Calculated properties

When Ti(CH3)Cl3_ads → Ti(CH3)Cl2_ads + Cl_ads on silicon-terminated TiSi2(111) with the C54 structure is calculated with optB88-vdW//rev-vdW-DF2 (remark: this method puts whole depositions too far uphill; a pose that displaces a surface atom is lower), the surface reaction energy ΔE, each adsorbate in its own cell is 0.36 eV. We ran PBE0-D3(BJ)//ωB97X-D3(BJ) on the gas-phase ion-pair formation e⁻ + SiH3(iBu) → SiH3⁻ + iBu⁺ (rearranged) + e⁻ (remark: not checked against measurements) and found that its thermodynamic threshold (T = 0 K) is 8.58 eV. We ran r2SCAN ΔSCF on r2SCAN+rVV10 geometries on an N atom (bonded to H, 2 C and Hf) of intact adsorbed Hf(NMe2)4 on ruthenium (0001) bearing a complete H adlayer in the fcc positions (adsorbed at a surface density of 0.99 × 10¹⁴ per cm²) (remark: its lab check passed, but had no case like this; partly dissociated, with a bond stretched by over 18%; a bond of the surface opens) and found that its N 1s binding energy (referenced to the Fermi level, calibrated to one measured line) is 399.27 eV. When CHCHCHC/CoSi2(111) (Si-terminated) is calculated with rev-vdW-DF2 (remark: this method missed its lab check), the formation energy referenced to gas-phase CH4 and H2 is 5.08 eV.